Crystal, Case, Functional, Remark, min. harmonic freq. in the band [cm^-1], Harmonic vibrational frequency of the band's highest mode [cm^-1]
α-cristobalite SiO₂(101) surface with 4.9 single silanol groups per nm², "band of the Si-O stretch of OH bonded to Si (mixed with the bend of OH bonded to Si; motion of the slab's own bonds; 5 modes per cell) at the reacting site before the step O-H* + Ru(EtCp)(dmpd) → O-Ru(EtCp)* + Hdmpd (dmpd = 2,4-dimethylpentadienyl), 1.6 nm² per periodic cell", r²SCAN+rVV10, such values missed their lab check in r2SCAN+rVV10, 891, 957